Task: estimate the HSE06 on r2SCAN geometries result for a Ga atom (bonded to 5 O; 3.54 Å from the defect) at an O vacancy (charge +2; the missing O was bonded to 2 Ga and 1 Zn; nearest metals Ga at 2.1 Å, Zn at 2.1 Å, Ga at 2.5 Å, Zn at 2.8 Å and Ga at 3.1 Å) in amorphous Ga-Zn oxide (Ga:Zn = 2:1) (remark: such values missed their lab check; a learned potential made the glass; includes a lasting rearrangement of the glass).
Answer: quadrupole coupling C_Q of ⁷¹Ga 32.8 MHz

Q: What does r2SCAN+rVV10 give for the reaction O-Co(iPr-amd)* + NH3 → O-Co(NH2)* + HiPr-amd (co-reactant's ligand exchange; following O-H* + Co(iPr-amd)2 → O-Co(iPr-amd)* + HiPr-amd; the grafted Co is bonded to one O and one OH of the surface; iPr-amd = N,N'-diisopropylacetamidinato) on OH-terminated α-cristobalite SiO2(101), 4.9 single SiOH/nm² (1.63 nm² surface cell) (remark: the reference surface isn't in its lowest form; the reference surface relaxed to a lower form)?
A: The H-N distance at the transition state (a bond that the reaction forms) is 1.26 Å, the Co-N distance at the transition state (a bond that the reaction forms) is 1.96 Å, the N-H distance at the transition state (a bond that the reaction breaks) is 1.34 Å, the Co-N distance at the transition state (a bond that the reaction breaks, shorter of two) is 1.99 Å, the Co-N distance at the transition state (a bond that the reaction breaks, longer of two) is 2.80 Å and the lower bound on the transition state's imaginary frequency is 1069 cm-1.

Task: estimate the r2SCAN on HSE06 geometries result for a Sc_Hf-Y_Hf pair in monoclinic HfO2 in P2_1/c, monoclinic (charge -1, spin 1/2, about C1 symmetry, nucleus: Hf with 7 O at 2.02 to 2.21 Å, 2.17 Å from the atom with the most spin) (remark: this charge is never the stable one).
Answer: net spin on the atom (in its Voronoi cell) -0.015 electrons

Q: What does r2SCAN+rVV10//rev-vdW-DF2 give for the elementary step Si2H6* → SiH3SiH2* + H* on NiSi(111) (Ni/Si termination) precovered with 1.9 cyclopentadienyl (Cp) per nm² (surface cell area 1.54 nm²) (remark: the same calculation in rev-vdW-DF2 missed its lab check on clean surfaces' barriers; getting through the layer probably has a higher barrier)?
A: The activation barrier from the adsorbed reactant is 0.01 eV, the reverse activation barrier from the separately adsorbed products is 1.48 eV and the energy of the transition state relative to the gas-phase reactant is -0.46 eV.

Q: What does HSE give for Bi on Zn's site in wurtzite ZnO in P63mc (charge +2, spin 1/2, about C3v symmetry, nucleus: O with 4 Zn at 1.98 to 2.07 Å, 3.16 Å from the atom with the most spin)?
A: The isotropic ¹⁷O hyperfine coupling a is -2.95 MHz, the axial ¹⁷O hyperfine coupling b (A∥ = a + 2b) is -2.20 MHz, the quadrupole coupling eQVzz/h of ¹⁷O is 0.21 MHz, the field-gradient asymmetry η is 0.00, the net spin on the atom (in its Voronoi cell) is 0.011 electrons and the net p spin on the atom (in its PAW sphere) is 0.009 electrons.

Q: What does ωB97X-D3(BJ) give for gaseous NbF4(NHtBu)⁺ (doublet, cation of: (tert-butylamido)tetrafluoroniobium) (remark: the ion is at best metastable)?
A: The Nb-F distance (center to ligand) is 1.810 Å, the Nb-N distance is 2.242 Å, the smallest F-Nb-F angle is 95 degrees, the largest F-Nb-F angle is 119 degrees, the smallest F-Nb-N angle is 81 degrees and the largest F-Nb-N angle is 176 degrees.

Q: What does r2SCAN+rVV10 give for one N2 molecule in amorphous MgAl2O4 (at one cell's bottleneck, in a ring of 3 Al, 3 Mg and 6 O atoms, centred 1.55 Å from the nearest atom of the undisturbed glass, closest contact N to Mg 2.11 Å) (remark: not checked against measurements; a learned potential made the glass; bonds of the glass change; a lower path may be missing)?
A: The barrier to permeation (highest point of the easiest path through the glass, relative to the free gas) is 3.74 eV, the barrier to diffusion (highest point of the easiest path through the glass, relative to the lowest site) is 2.83 eV and the zero-point correction to the barrier to permeation is 0.06 eV.

Q: What does r²SCAN give for a Ga atom (bonded to 4 O; 3.31 Å from the defect) at an O vacancy holding two H (charge +2; as one H on metal and a hydroxyl; the missing O was bonded to 3 Ga; nearest metals Ga at 1.9 Å, Ga at 2.3 Å, Ga at 2.5 Å, Ga at 2.7 Å and Ga at 2.9 Å) in amorphous Ga2O3 (remark: not checked against measurements; a learned potential made the glass; without the cell's charged background, about 0.2 eV higher per unit of positive charge; with the core hole its sign may differ)?
A: The initial-state Ga 1s binding-energy shift (relative to its element's mean in the defect-free film) is 0.18 eV and the initial-state Ga 1s binding-energy shift (relative to the same atom without the defect) is 0.07 eV.

Task: estimate the LAK on r2SCAN geometries result for an O atom (bonded to 3 In; 2.84 Å from the defect) at an O vacancy (charge 0; the missing O was bonded to 4 In; nearest metals In at 1.9 Å, In at 2.3 Å, In at 2.6 Å, In at 2.6 Å and In at 2.8 Å) in amorphous In-Ga-Zn oxide (In:Ga:Zn = 3:1:1) (remark: such values missed their lab check; a learned potential made the glass; it may ionize in a larger cell).
Answer: quadrupole coupling C_Q of ¹⁷O 5.17 MHz

Q: What does GGA-PBEsol give for the antipolar Pbca phase of Hf0.5Zr0.5O2 with Ga substituted on 12.5% of the cation sites and 3.12% of the O sites vacant for charge compensation (in-plane lattice fixed to the polar phase's (111) plane at -2% biaxial strain, most stable orientation of this phase, one Hf14Zr14Ga4O62 special quasirandom structure) (remark: not checked against measurements; the monoclinic phase is strongly distorted)?
A: The energy relative to the monoclinic film is 25.2 meV per formula unit.

Task: estimate the HSE06-D3(BJ) on r2SCAN+rVV10 geometries result for a bilayer of MoSiGeN4 (N-Si-N-Mo-N-Ge-N from the bottom) in AbBcBbA AcCbCcA stacking (anion positions in capital letters, lowest atomic plane first) (remark: not checked against measurements).
Answer: electrostatic potential step (vacuum above minus below) -1056.4 mV

Task: estimate the rev-vdW-DF2 result for the band of the C-O stretch of CO bonded to Ru (the lower in wavenumber of 2 such; one mode per cell) at the reacting site after the step Ru(chd)(CO)3 → Ru(chd)(CO)2* + CO (chd = 1,3-cyclohexadiene) on β-Si3N4(0001) covered with NH2 (6.0 nm⁻²) and NH (6.0 nm⁻²) (cell area 1.5 nm²) (remark: such values missed their lab check in r2SCAN+rVV10; the product may have lower forms).
Answer: harmonic wavenumber 1888 cm-1

Task: estimate the HSE06 on r2SCAN geometries result for an In atom (with a share of the trapped electrons; neighbours O at 2.08, 2.23, 2.41 and 2.45 Å; nearest metal Ga at 2.70 Å; 1.87 Å from the defect) at an O vacancy (charge 0; the missing O was bonded to 1 In and 2 Ga; nearest metals Ga at 1.5 Å, In at 1.9 Å, Ga at 2.4 Å, In at 3.2 Å and Ga at 3.6 Å) in amorphous ternary oxide containing indium and gallium in a mole ratio of 1 to 2 (remark: such values missed their lab check, which had only other elements; a learned potential made the glass).
Answer: quadrupole coupling C_Q of ¹¹⁵In -386 MHz and field-gradient asymmetry η 0.37

Q: What does r2SCAN with a full core hole give for an O atom (neighbours Ga at 1.82 Å (which has 4 O), Zn at 1.88 Å (4 O), In at 2.16 Å (5 O)) in low-density amorphous InGaZnO4 (5.24 g/cm³) (no defects, quench #7, broadening = 1 eV, energy calibrated to expt. ZnO peak) (remark: not checked against measurements; a learned potential made the glass)?
A: The peak cross-section of the O K-edge absorption (1st of 2 peaks) is 1.29 Mb and the peak cross-section of the O K-edge absorption (2nd of 2 peaks) is 0.87 Mb.

Task: estimate the ωB97M-V//ωB97X-D3(BJ) result for the gas-phase reaction between WOF4 and SiF2 yielding the insertion product WO(SiF3)F3 (remark: this method missed its lab check on activation energies).
Answer: activation enthalpy at 298 K (from separated reactants, singlet path) -2.1 kJ/mol

Q: What does rev-vdW-DF2 give for NO adsorbed on Ru(0001) precovered with 3.1 Me-amd per nm² (1.59 nm² cell, Me-amd: N,N'-dimethylacetamidinate) (remark: this method missed its lab check on clean surfaces; the layer rearranges into a higher form than its reference, and a lower one may exist; the clean surface's cell may differ in width)?
A: The change in adsorption energy from the clean surface (positive if weaker) is -0.22 eV.

Q: What does HSE06-D3(BJ)//r2SCAN+rVV10 give for the etch step (*Ge)(*Si)(*SiF)GeF + HF(g) → (*Ge)(*Si)GeF2 + *SiHF (HF breaking the Ge-Si dimer bond) on Si0.5Ge0.5(100)-(2×1), with one F on each dimer atom (at the Ge that starts bonded to F at 1.75, Si at 2.40, Si at 2.47 and Ge at 2.44 Å, whose 2.47 Å bond breaks, 1.22 nm² cell) (remark: not checked against measurements; one random arrangement of the alloy)?
A: The adsorption energy before reaction (negative if bound) is -0.47 eV and the reaction energy (from the separated reactants to the product) is -0.63 eV.

Task: estimate the RPBE result for interstitial Lu in LuSi in Cmcm (remark: not checked against measurements; its lowest form is Lu on Si's site plus Si interstitial).
Answer: binding energy (positive if they attract) (Lu on Si's site and Si interstitial) 1.32 eV

Q: What does optB86b-vdW give for a parallel bilayer of CdI2-type PbCl2 in AbC CaB stacking (anion positions in capital letters, lowest atomic plane first) (remark: not checked against measurements)?
A: The energy relative to AbC AbC stacking is 90.15 meV per unit cell and the interlayer spacing between the facing atomic planes is 3.617 Å.

Q: What does HSE06//r2SCAN+rVV10 give for the removal of one surface atom as GaF3(g) on clean GaAs(110) surface after uptake of 5.9 F atoms/nm² (1.35 nm² surface cell) (remark: not checked against measurements; a rebuilt layer, which a real surface needn't reach; an upper bound)?
A: The removal energy (at the easiest site found, with any ligands taken from the surface) is 4.18 eV.

Task: estimate the r2SCAN-D4//ωB97X-D3(BJ) result for the reactant complex of the gas-phase reaction Ru(acac)2(CO) + SiH3NHSiH3 → RuH(N(SiH3)2)(acac)2(CO) (singlet; second reactant: a molecular model of an imide bridge; surface modeled: silicon nitride; acac: acetylacetonate) (remark: not checked against measurements).
Answer: enthalpy at 298 K relative to the separated reactants -99.4 kJ/mol

Task: estimate the r2SCAN+rVV10 result for the reaction Zn(HCOO)* + F* → ZnF(HCOO)(g) at the added Zn atom (originally bonded to 5 F) on ZnF2(110) with one added ZnF2 unit (1.65 nm² surface cell) (remark: not checked against measurements).
Answer: desorption energy of the etch product 2.99 eV

Task: estimate the rev-vdW-DF2 result for H elimination from adsorbed cyclo[CH(SiH2)CHCHCHCH] to adsorbed cyclo[CH(SiH)CHCHCHCH] plus adsorbed H on the Si-terminated Mo5Si3(110) surface.
Answer: Si-H distance in the transition state (breaking bond) 2.33 Å, magnitude of the transition state's imaginary frequency (rigid slab) 87 cm-1, net Bader charge on the adsorbate in the transition state -1.27 e and zero-point correction to the forward barrier -0.05 eV

Q: What does r2SCAN+rVV10//rev-vdW-DF2 give for Si3H8* dissociation into SiH3SiH2SiH2* and H* on Si-terminated NbSi2(10-12) with 6.5 preadsorbed Br atoms per nm² (surface cell area 1.53 nm²) (remark: the same calculation in rev-vdW-DF2 missed its lab check on clean surfaces' barriers; the surface itself rearranges; an adsorbed state may be short-lived; the layer rearranges into a higher form than its reference, and a lower one may exist; the barrier may be far too high, as the top wasn't joined to the reactant; getting through the layer probably has a higher barrier; no saddle, as the path falls straight to the products)?
A: The energy of the proposed path's top above the adsorbed reactant is 0.53 eV and the energy of the proposed path's top above the separately adsorbed products is 0.85 eV.

Task: estimate the HSE06 on r2SCAN geometries result for an O atom (bonded to 4 Zn; 2.99 Å from the defect) at an O vacancy (charge +2; the missing O was bonded to 1 In, 1 Ga and 2 Zn; nearest metals Zn at 2.6 Å, In at 2.6 Å, Ga at 2.7 Å, Zn at 2.8 Å and Ga at 3.2 Å) in amorphous In-Ga-Zn oxide (In:Ga:Zn = 1:1:4) (remark: such values missed their lab check; a learned potential made the glass).
Answer: quadrupole coupling C_Q of ¹⁷O 1.99 MHz

Task: estimate the ωB97M-V/SMD//B3LYP-D4 result for the aqueous cleavage of the Si-H bond of Si-H on the dimer of a nine-atom cage cut from Si(100) and capped with H (a cluster model of silicon) by acid hydrolysis with H3O⁺ (3 further explicit waters, etchant at 1 mol/L, direct path with no adduct) (remark: this method missed its lab check; probably too high, as the hydronium must stay beside the bond).
Answer: electronic energy of the reactant complex relative to the separated reactants -25.1 kJ/mol, electronic energy of the transition state relative to the separated reactants (Si-O forms, Si-H breaks and H transfer) 124.2 kJ/mol and electronic energy of the product complex relative to the separated reactants -38.5 kJ/mol

Task: estimate the r²SCAN result for interstitial He in Ta in P42/mnm (another low site, He next to 4 Ta, 1.83 Å from the nearest ideal Ta site) (remark: not checked against measurements).
Answer: relative energy (above r2SCAN's most stable site, which has He next to 4 Ta; without zero-point energy) 0.01 eV

Q: What does r2SCAN molecular dynamics give for one impact of a neutral 25 eV Ar atom on Si(111)-CH3 with 100 % atop coverage of the top Si atoms (normal incidence, trajectory passing 1.03 Å from a H atom 2.3 Å above the top and 1.30 Å from a H atom 2.3 Å above the top, slab at 0 K, depth measured down from the host's highest atom, negative above it) (remark: one trajectory, not a mean)?
A: The kinetic energy of the projectile (at 1.2 fs) is 25.02 eV, the kinetic energy of the projectile (at 7.1 fs) is 24.81 eV, the kinetic energy of the projectile (at 13.1 fs) is 23.47 eV, the kinetic energy of the projectile (at 19.4 fs) is 19.68 eV, the kinetic energy of the projectile (at 26.2 fs) is 15.74 eV and the kinetic energy of the projectile (at 33.6 fs) is 14.33 eV.

Task: estimate the r²SCAN result for hexagonal C1 Si1 in P6_3mc, hexagonal (6H phase, stretched in the [2-1-10] direction, transverse and shear stresses relaxed).
Answer: strain energy (at 1% tensile strain) 1.6 meV/atom, strain energy (at 2.5% tensile strain) 9.5 meV/atom, strain energy (at 5% tensile strain) 36.4 meV/atom, strain energy (at 7.5% tensile strain) 77.8 meV/atom, strain energy (at 10% tensile strain) 131.6 meV/atom and strain energy (at 12.5% tensile strain) 195.3 meV/atom

Q: What does DD-PBE0 on HSE06 geometries give for Co on Hf's site in HfZrO4 in Pc (polar orthorhombic phase, Hf and Zr in alternate (001) planes, charge -2, spin 3/2, about C1 symmetry, nucleus: Co with 6 O at 2.08 to 2.28 Å, part of the defect and with the most spin)?
A: The net spin on the atom (in its Voronoi cell) is 2.752 electrons.

Q: What does r2SCAN with a full core hole give for an O atom (neighbours Ga at 1.84 Å (which has 5 O), Zn at 1.97 Å (4 O), In at 2.06 Å (5 O)) in amorphous 2:3:1 indium-gallium-zinc oxide (no defects, quench #8, broadening = 1 eV, energy calibrated to expt. ZnO peak) (remark: such values missed their lab check; a learned potential made the glass)?
A: The onset of the O K-edge absorption (where the cross-section reaches 0.25 Mb) is 531.99 eV, the centroid of the O K-edge absorption (over 528 to 548 eV) is 538.67 eV, the peak energy of the O K-edge absorption (1st of 3 peaks) is 534.4 eV, the peak energy of the O K-edge absorption (2nd of 3 peaks) is 542.3 eV and the peak energy of the O K-edge absorption (3rd of 3 peaks) is 545.8 eV.

Task: estimate the rev-vdW-DF2 result for the reaction Mo((CH3)3CN)2Cl2* → Mo((CH3)3CN)2Cl* + Cl* on Mo(110) precovered with 6.8 Cl per nm² (surface cell area 1.75 nm²) (remark: this method missed its lab check on clean surfaces' barriers; an earlier saddle may be higher).
Answer: energy of the transition state relative to the gas-phase reactant -1.67 eV